r2SCAN+rVV10 predicts that SiHMe3 adsorbed on Si(111), with one CH3 on each top Si atom (coverage 0.87 per nm², intact) has a slab deformation energy of 0.00 eV, a deformation energy of the adsorbate of 0.00 eV, an interaction energy of adsorbate and substrate frozen in their adsorbed geometries of -0.27 eV and a ΔEc,nl on adsorption (nonlocal dispersion term) of -0.21 eV.
a mean-field microkinetic model on RPBE//rev-vdW-DF2 (worse than guessing on published processes) gives thermal atomic layer deposition of Mo on Mo(110) from Mo(CO)6 and CH3CH(CH3)OH, with Mo(CO)6 dosed first (doses: 10 Pa for 2 s then 100 Pa for 10 s, with 5 s purges) (remark: this model missed its lab check; the model has no sink for the precursor's carbon, so any that stays limits growth; saturation is unsure, as dense layers rebuild the surface; unlimited, CVD-like growth from an endless supply of gas, with solid Mo2C favoured) a net GPC (Mo, 200 °C) of 13000 atoms/nm² and a net GPC (Mo, 300 °C) of 1400 atoms/nm².
HSE06-D3(BJ)//r2SCAN+rVV10 predicts that the reaction HfCl4 → HfCl3* + Cl* (dissociative adsorption) on unterminated amorphous HfO2 (1.19 nm² supercell) (remark: not checked against measurements; includes a rearrangement of the surface; one patch of a glass that a learned potential made) has an initial-state adsorption energy ΔE_ads (negative if energetically favourable) of -3.67 eV.
r2SCAN meta-GGA predicts that AlN in F-43m (tensile axis ∥ [111], all other σij = 0) (remark: this method missed its lab check) has a tensile σ_ideal (first true-stress peak) of 43.2 GPa and a σ_ideal/E of 0.095.